DFT results

Crystal  Case  Theory  Remark  Result
dissociation of adsorbed cyclo[C(CH2CH3)(SiH)CHCHCHCH] into cyclo[C(CH2CH3)(Si)CHCHCHCH]* and H* on Ni/Si-terminated NiSi(111)  -  rev-vdW-DF2  not checked against measurements; the surface itself rearranges  surface reaction energy ΔE, each adsorbate in its own cell -0.49 eV
the reaction AlH(N(CH3)2)* → Al(N(CH3)2)* + H* on Al/Rh-terminated RhAl(110)  -  RPBE//rev-vdW-DF2  this method puts whole depositions too far uphill  surface reaction energy ΔE, each adsorbate in its own cell -0.09 eV
the reaction Cu(acac)2* + H* → Cu(acac)* + Hacac* on Al-terminated θ-CuAl2(001)  Hacac: acetylacetone (enol), acac: acetylacetonate  optB88-vdW//rev-vdW-DF2  this method puts whole depositions too far uphill; a bond is so stretched that an adsorbate may be little more than its pieces; the surface itself rearranges  surface reaction energy ΔE, each adsorbate in its own cell -0.86 eV
reaction Ta(HN(CH3)2)(N(CH3)2)2(NH2)* → Ta(N(CH3)2)2(NH2)* + HN(CH3)2* on N-terminated ε-TaN(10-11)  -  optB88-vdW//rev-vdW-DF2  this method puts whole depositions too far uphill  surface reaction energy ΔE, each adsorbate in its own cell -1.06 eV
amorphous Si3N4 with 4.3×10¹⁴ cm⁻² NH2 and 4.3×10¹⁴ cm⁻² NH  reaction N-H* + SiH2(NEt2)2 → N-SiH(NEt2)2* + H2 (SiH2(NEt2)2 = bis(diethylamino)silane), A = 2.33 nm² per cell  HSE06-D3(BJ)//r2SCAN+rVV10  not checked against measurements; its edge-sharing tetrahedra may be unusually reactive; one patch of a glass that a learned potential made; the slab has a lower form  reaction energy from the separated reactants to the adsorbed products -1.04 eV; overall energy change of reaction from isolated reactants to isolated products -0.93 eV; net reaction energy with reactants and products at infinite separation and the surface annealed -1.49 eV; energy of desorption of the volatile product 0.11 eV
dissociation step *CH2NH2 → *CH2 + *NH2 on the (110) facet of NiAl terminated by both Al and Ni  -  optB88-vdW//rev-vdW-DF2  not checked against measurements  surface reaction energy ΔE, each adsorbate in its own cell 0.09 eV
surface reaction MoO2Br2(a) → MoOBr2(a) + O(a) on the Si termination of hexagonal MoSi2(10-11)  -  RPBE//rev-vdW-DF2  this method puts whole depositions too far uphill  surface reaction energy ΔE, each adsorbate in its own cell -0.56 eV
O atom transfer from adsorbed CO2 to the Si-terminated NiSi2(111) surface, leaving CO*  -  rev-vdW-DF2  not checked against measurements  surface reaction energy ΔE, each adsorbate in its own cell 0.71 eV
reaction (MeCp)* + O* → cyclo[C(CH2)CHCHCHCH]* + OH* on Ir(211)  -  optB88-vdW//rev-vdW-DF2  not checked against measurements  surface reaction energy ΔE, each adsorbate in its own cell -0.17 eV
bond scission of adsorbed CH2CHCHC that gives CHCHCHC* and H* on molybdenum (110)  -  optB88-vdW//rev-vdW-DF2  not checked against measurements  surface reaction energy ΔE, each adsorbate in its own cell -0.64 eV
amorphous InGaZnO4 with 6.9 OH/nm²  reaction O-H* + O-SiMe2(NMe2)* → (O)2SiMe2* + HNMe2 (later ligand exchange; following O-H* + SiMe2(NMe2)2 → O-SiMe2(NMe2)* + HNMe2; the grafted Si is bonded to one O of the surface), A = 1.16 nm² per surface cell  RPBE//r2SCAN+rVV10  not checked against measurements; may be largely strain; one patch of a glass that a learned potential made; other bonds change too  E_rxn to fully separated products 0.29 eV; reaction energy with products still adsorbed 1.14 eV; energy required to desorb the gaseous product -0.85 eV
CH3C* → CH3* + C* on Si-terminated NbSi2(10-12)  -  rev-vdW-DF2  not checked against measurements  surface reaction energy ΔE, each adsorbate in its own cell 0.34 eV